Calculated properties

We ran r²SCAN on the (001) surface of alpha-NaNH2 in Fddd (ending in Na over 2 H, from the bulk band edges) and found that its conduction band minimum below the vacuum level is 2.8 eV.